Relaxed structures from a DFT study of CH3CNCH(CH2)CH2 adsorbed on Al-terminated NiAl(100)

They can include metastable forms and reference structures, such as a clean host or a free molecule. Learned potentials proposed many of the starting structures, and made any amorphous part.

A slab (Al48C5H8NNi36), relaxed in rev-vdW-DF2 with the first 48 atoms held:
98
Lattice="10.3862 0 0 -3.9947 9.5872 0 0 0 25" pbc="T T F"
Al 1.997 0.4 6
Al 5.992 1.198 6
Al -0.399 1.997 6
Al 3.595 2.796 6
Al 7.59 3.595 6
Al 1.198 4.394 6
Al 5.193 5.193 6
Al -1.198 5.992 6
Al 2.796 6.791 6
Al 6.791 7.59 6
Al 0.399 8.389 6
Al 4.394 9.188 6
Ni 0 0 7.44
Ni 3.995 0.799 7.44
Ni 7.989 1.598 7.44
Ni 1.598 2.397 7.44
Ni 5.593 3.196 7.44
Ni -0.799 3.995 7.44
Ni 3.196 4.794 7.44
Ni 7.19 5.593 7.44
Ni 0.799 6.392 7.44
Ni 4.794 7.19 7.44
Ni -1.598 7.989 7.44
Ni 2.397 8.788 7.44
Al 1.997 0.4 8.881
Al 5.992 1.198 8.881
Al -0.399 1.997 8.881
Al 3.595 2.796 8.881
Al 7.59 3.595 8.881
Al 1.198 4.394 8.881
Al 5.193 5.193 8.881
Al -1.198 5.992 8.881
Al 2.796 6.791 8.881
Al 6.791 7.59 8.881
Al 0.399 8.389 8.881
Al 4.394 9.188 8.881
Ni 0 0 10.321
Ni 3.995 0.799 10.321
Ni 7.989 1.598 10.321
Ni 1.598 2.397 10.321
Ni 5.593 3.196 10.321
Ni -0.799 3.995 10.321
Ni 3.196 4.794 10.321
Ni 7.19 5.593 10.321
Ni 0.799 6.392 10.321
Ni 4.794 7.19 10.321
Ni -1.598 7.989 10.321
Ni 2.397 8.788 10.321
Al 2.795 6.799 11.72
Al 6.794 7.588 11.738
Al 0.419 8.399 11.744
Al 1.948 0.434 11.763
Al 6.002 1.224 11.795
Al -0.422 1.994 11.809
Al 3.603 2.794 11.757
Al 7.619 3.556 11.807
Al 1.201 4.386 11.759
Al 5.218 5.177 11.767
Al -1.214 5.976 11.767
Al 4.388 9.196 11.774
Ni -1.578 8.04 13.117
Ni 3.932 0.798 13.173
Ni 3.215 4.805 13.159
Ni 0.801 6.373 13.188
Ni 4.798 7.168 13.166
Ni 2.409 8.809 13.248
Ni 1.582 2.46 13.297
Ni 5.624 3.257 13.327
Ni -0.718 4.026 13.3
Ni 7.191 5.534 13.281
Ni 6.302 9.567 13.311
Ni 7.989 1.443 13.423
Al 2.762 6.802 14.469
Al 6.87 7.58 14.487
Al 1.969 0.403 14.592
Al 5.896 1.186 14.616
Al -0.391 1.997 14.648
Al 3.606 2.805 14.557
Al 7.662 3.552 14.621
Al -1.194 6.063 14.6
Al 0.371 8.396 14.58
Al 1.232 4.453 14.741
Al 5.193 5.272 14.749
Al 4.38 8.99 14.835
N 2.746 6.233 16.294
C 2.01 5.177 16.529
C 5.069 5.804 16.73
C 4.15 8.257 16.763
H 6.022 6.255 17.061
C 3.9 6.755 17.083
H 3.322 8.84 17.206
H 4.951 4.871 17.313
H 5.057 8.55 17.325
H 2.236 3.456 17.774
C 1.943 4.514 17.869
H 0.891 4.502 18.202
H 3.662 6.677 18.159
H 2.558 4.987 18.648

A slab (Al48C5H8NNi36), relaxed in rev-vdW-DF2 with the first 48 atoms held:
98
Lattice="10.3862 0 0 -3.9947 9.5872 0 0 0 25" pbc="T T F"
Al 1.997 0.4 6
Al 5.992 1.198 6
Al -0.399 1.997 6
Al 3.595 2.796 6
Al 7.59 3.595 6
Al 1.198 4.394 6
Al 5.193 5.193 6
Al -1.198 5.992 6
Al 2.796 6.791 6
Al 6.791 7.59 6
Al 0.399 8.389 6
Al 4.394 9.188 6
Ni 0 0 7.44
Ni 3.995 0.799 7.44
Ni 7.989 1.598 7.44
Ni 1.598 2.397 7.44
Ni 5.593 3.196 7.44
Ni -0.799 3.995 7.44
Ni 3.196 4.794 7.44
Ni 7.19 5.593 7.44
Ni 0.799 6.392 7.44
Ni 4.794 7.19 7.44
Ni -1.598 7.989 7.44
Ni 2.397 8.788 7.44
Al 1.997 0.4 8.881
Al 5.992 1.198 8.881
Al -0.399 1.997 8.881
Al 3.595 2.796 8.881
Al 7.59 3.595 8.881
Al 1.198 4.394 8.881
Al 5.193 5.193 8.881
Al -1.198 5.992 8.881
Al 2.796 6.791 8.881
Al 6.791 7.59 8.881
Al 0.399 8.389 8.881
Al 4.394 9.188 8.881
Ni 0 0 10.321
Ni 3.995 0.799 10.321
Ni 7.989 1.598 10.321
Ni 1.598 2.397 10.321
Ni 5.593 3.196 10.321
Ni -0.799 3.995 10.321
Ni 3.196 4.794 10.321
Ni 7.19 5.593 10.321
Ni 0.799 6.392 10.321
Ni 4.794 7.19 10.321
Ni -1.598 7.989 10.321
Ni 2.397 8.788 10.321
Al 1.18 4.383 11.72
Al 2.799 6.812 11.72
Al 2.011 0.387 11.818
Al 5.975 1.207 11.787
Al -0.377 2.003 11.757
Al 3.612 2.724 11.785
Al 7.576 3.608 11.787
Al 5.266 5.206 11.785
Al -1.265 5.996 11.791
Al 6.808 7.582 11.819
Al 0.371 8.449 11.79
Al 4.398 9.165 11.757
Ni 3.235 4.768 12.938
Ni 0.734 6.435 13.055
Ni 10.356 0.02 13.207
Ni 8.018 1.579 13.152
Ni -0.808 4.016 13.222
Ni 2.373 8.789 13.222
Ni 1.642 2.418 13.301
Ni 5.56 3.218 13.282
Ni 4.791 7.142 13.301
Ni -1.537 7.948 13.401
Ni 4.003 0.793 13.475
Ni 7.199 5.587 13.476
Al 1.246 4.468 14.462
Al 2.747 6.719 14.462
Al 6.062 1.226 14.627
Al -0.402 2.021 14.59
Al 7.591 3.52 14.627
Al 4.371 9.181 14.59
Al 1.941 0.396 14.659
Al 6.773 7.644 14.659
Al 3.561 2.929 14.759
Al 5.058 5.174 14.76
Al -1.099 5.922 14.794
Al 0.501 8.323 14.793
N 2.214 5.449 15.814
C 3.496 4.594 16.101
C -0.193 5.553 16.633
C 1.189 7.63 16.632
H -0.23 4.468 16.845
C 1.241 6.097 16.817
H 2.176 8.084 16.843
H -0.836 6.026 17.4
H 0.504 8.041 17.398
C 3.757 4.416 17.58
H 4.663 3.808 17.73
H 1.609 5.852 17.829
H 2.926 3.9 18.097
H 3.917 5.38 18.1

A slab (Al48C5H8NNi36), relaxed in rev-vdW-DF2 with the first 48 atoms held:
98
Lattice="10.3862 0 0 -3.9947 9.5872 0 0 0 25" pbc="T T F"
Al 1.997 0.4 6
Al 5.992 1.198 6
Al -0.399 1.997 6
Al 3.595 2.796 6
Al 7.59 3.595 6
Al 1.198 4.394 6
Al 5.193 5.193 6
Al -1.198 5.992 6
Al 2.796 6.791 6
Al 6.791 7.59 6
Al 0.399 8.389 6
Al 4.394 9.188 6
Ni 0 0 7.44
Ni 3.995 0.799 7.44
Ni 7.989 1.598 7.44
Ni 1.598 2.397 7.44
Ni 5.593 3.196 7.44
Ni -0.799 3.995 7.44
Ni 3.196 4.794 7.44
Ni 7.19 5.593 7.44
Ni 0.799 6.392 7.44
Ni 4.794 7.19 7.44
Ni -1.598 7.989 7.44
Ni 2.397 8.788 7.44
Al 1.997 0.4 8.881
Al 5.992 1.198 8.881
Al -0.399 1.997 8.881
Al 3.595 2.796 8.881
Al 7.59 3.595 8.881
Al 1.198 4.394 8.881
Al 5.193 5.193 8.881
Al -1.198 5.992 8.881
Al 2.796 6.791 8.881
Al 6.791 7.59 8.881
Al 0.399 8.389 8.881
Al 4.394 9.188 8.881
Ni 0 0 10.321
Ni 3.995 0.799 10.321
Ni 7.989 1.598 10.321
Ni 1.598 2.397 10.321
Ni 5.593 3.196 10.321
Ni -0.799 3.995 10.321
Ni 3.196 4.794 10.321
Ni 7.19 5.593 10.321
Ni 0.799 6.392 10.321
Ni 4.794 7.19 10.321
Ni -1.598 7.989 10.321
Ni 2.397 8.788 10.321
Al -0.403 1.981 11.748
Al 7.557 3.615 11.739
Al 1.215 4.389 11.707
Al -1.221 6.019 11.729
Al 1.968 0.38 11.812
Al 6.01 1.151 11.779
Al 3.592 2.752 11.768
Al 5.22 5.202 11.789
Al 2.838 6.793 11.767
Al 6.768 7.635 11.807
Al 0.397 8.405 11.755
Al 4.413 9.196 11.837
Ni -0.811 4.024 13.027
Ni 0.821 6.403 13.094
Ni 1.57 2.406 13.189
Ni 5.591 3.104 13.156
Ni 3.202 4.758 13.215
Ni 4.014 0.701 13.333
Ni 8.021 1.683 13.263
Ni -1.53 7.932 13.266
Ni 2.347 8.676 13.31
Ni 7.224 5.728 13.353
Ni 4.757 7.154 13.363
Ni -0.107 0.334 13.554
Al 7.52 3.65 14.542
Al 1.216 4.421 14.487
Al 2.008 0.431 14.62
Al 6.033 1.175 14.608
Al 3.612 2.772 14.608
Al 5.206 5.111 14.594
Al -1.09 5.873 14.602
Al 6.787 7.756 14.585
Al 4.301 9.215 14.646
Al 2.781 6.704 14.745
Al -0.437 2.392 14.822
Al 0.374 8.293 14.756
N 0.013 5.163 16.058
C 0.203 3.761 16.249
C 2.246 6.227 16.665
C 0.141 7.583 16.663
H 2.732 5.273 16.932
C 0.725 6.186 16.922
H -0.927 7.617 16.945
H 2.68 6.984 17.343
H 0.656 8.288 17.34
H 1.034 2.226 17.504
C 0.74 3.284 17.573
H 1.607 3.852 17.948
H 0.528 5.891 17.971
H -0.052 3.356 18.342
